Calculated properties

When La2Au4ZnAl3 (P-4m2) is calculated with r²SCAN, the interband ε2 (3 eV) is 6.6 and the interband ε2 (5 eV) is 8.2.
We ran r²SCAN on Sc4Rh2InGa (R-3m) and found that its interband ε2 (3 eV) is 13 and its interband ε2 (5 eV) is 10.